NaLi2BrI2 (I4/mmm)
functional: PBEsol
calculated E_gap: 3.95 eV

cadmium zinc selenide (CdZn4Se5) (R3m), -2.25% biaxial strain in the (0001) plane, other dimensions held
functional: r2SCAN
remark: without LO-TO splitting
highest-frequency Γ mode without LO–TO splitting: 253 cm-1

vanadium diboride (VB2) (R-3m), on the lattice of CrB2
functional: BEEF-vdW
electronic density of states near the Fermi level (within about 0.2 eV): 0.181 states/eV per atom

Zn4HgCdSe2Te4 (P2)
functional: Stillinger-Weber (force field)
remark: doubtful: it relaxed to a cell whose proportions differ from the given one's by over 8%
volume: 26.4 A^3/atom

PtNi5Sn2 intermetallic (I4/mmm)
functional: HSE06
remark: doubtful: the average over energy may be far from the value at the Fermi level itself, and can even change the other way
electronic density of states near the Fermi level (within about 0.2 eV): 0.343 states/eV per atom

BeGaAlTe4 (I-4), -0.8% biaxial strain in the (001) plane
functional: PBEsol
volume: 27.7 A^3/atom

strontium lanthanum oxide (SrLa2O4) (C2/m)
functional: mTASK
calculated lowest direct bandgap: 4.821 eV

Ga2BP3 (P3m1)
functional: B3LYP
calculated E_gap: 2.15 eV

AlNbO4 (P2/c)
functional: GW (G0W0@PBEsol)
calculated lowest direct bandgap: 5.098 eV

SrMgAu2Zn2 intermetallic (P-3m1)
functional: PBEsol
elastic constant C33: 75.96 GPa
elastic constant C44: 19.96 GPa
Poisson's ratio (Hill): 0.315
v_L (polycrystal): 3.458 km s⁻¹
transverse sound velocity v_t of the polycrystalline aggregate: 1.796 km s⁻¹
Debye temperature Θ_D from the average sound velocity: 218.5 K

TaWAu8 (Cmmm)
functional: HSE03
calculated E_gap: 0.00 eV

Fe4Ir intermetallic (I4/m), +1% uniaxial strain along [110]
functional: r2SCAN
remark: without LO-TO splitting
highest-frequency Γ mode without LO–TO splitting: 300 cm-1

Sr4TeSI2 (P2/m)
functional: HSE06
lowest optical-branch frequency at the BZ center (negative for an imaginary mode): 51.00 cm-1

ScZn2NO2 (Cmc2_1), on the lattice of Zn2GaNO2
functional: PBEsol
calculated E_gap: 2.37 eV

Ge2N2O (Cmc2_1)
functional: HSE06
calculated lowest direct bandgap: 4.575 eV

PtHfS3Te (P3m1)
functional: r²SCAN-L
electronic density of states near the Fermi level (within about 0.2 eV): 0.188 states/eV per atom